{"formula": "RbKIn2PbSn", "sg": "Imm2", "xc": "DFT (r2SCAN)", "mean K–neighbor distance (9 nearest neighbors) [angstrom]": 3.755}
{"formula": "Sc2GeSb2Te7", "sg": "P-3m1", "xc": "DFT (LDA)", "remark": "doubtful: it includes the strain energy of another functional's geometry", "E_form [eV per atom]": -0.52}
{"formula": "Ni2CuIn", "sg": "I4/mmm", "xc": "DFT-PBEsol", "bulk modulus B [GPa]": 166}
{"formula": "ErScO2", "sg": "R-3m", "xc": "DFT (r2SCAN)", "E_form [eV per atom]": -3.03}
{"formula": "ZrTi2TaGe2", "sg": "P4mm", "xc": "hybrid DFT (HSE06)", "remark": "doubtful: it includes the strain energy of another functional's geometry", "E_form [eV per atom]": -0.66}
{"formula": "PtPb2", "sg": "Fm-3m", "xc": "DFT-PBEsol", "remark": "without LO-TO splitting", "highest-frequency Γ mode without LO–TO splitting [cm⁻¹]": 104}
{"formula": "Ba3Sc2ZrO9", "sg": "P-3m1", "xc": "hybrid DFT (HSE06)", "bulk modulus B [GPa]": 137}
{"formula": "PbO", "sg": "P42/mnm", "xc": "B3LYP", "calculated band gap [eV]": 0.98, "experiment": "PbO (α-PbO litharge, tetragonal, P4/nmm): band gap = 1.92 eV"}
{"formula": "Pt10CuNi", "sg": "Imm2", "xc": "DFT-PBEsol", "mean Cu–neighbor distance (12 nearest neighbors) [angstrom]": 2.740}
{"formula": "LaNi3Zn2", "sg": "Cmmm", "xc": "hybrid DFT (HSE06)", "electronic DOS in a window of about ±0.2 eV centered on the Fermi energy [states/eV per atom]": 0.470}
{"formula": "Ga3BP4", "sg": "R3m", "case": "-2% uniaxial strain along [0001]", "xc": "hybrid DFT (HSE06)", "calculated band gap [eV]": 1.50}
{"formula": "Fe5Rh", "sg": "C2/m", "xc": "DFT (r2SCAN)", "E_form [eV per atom]": -0.11}